Simulation summary

Formula & System & Theory & Remark & Result \\
\hline
Mo(C6H6)2* on NH-precovered Mo(110), 9.1 NH nm⁻² & slab area 1.75 × 10⁻¹⁴ cm² per cell & RPBE//rev-vdW-DF2 & the same calculation in rev-vdW-DF2 missed its lab check on clean surfaces; the layer rearranges into a higher form than its reference, and a lower one may exist & ΔE_ads (negative for stable adsorption) 0.80 eV; ΔΔE_ads vs. clean surface (positive = weaker binding) 0.97 eV \\
CoCp(CO)2 adsorbed on chlorinated monoclinic HfO2(-111), with 2.3 terminal Cl and 6.9 bridging Cl per nm² & not dissociated, surface concentration 0.76E14 cm-2 & ωB97M-V//r2SCAN+rVV10 & not checked against measurements & binding energy to the surface (negative if bound) -0.63 eV \\